Compound  Symmetry  Method  net magnetization [Bohr magnetons per atom]
Be2Si  Fm-3m  DFT (r2SCAN)  0.00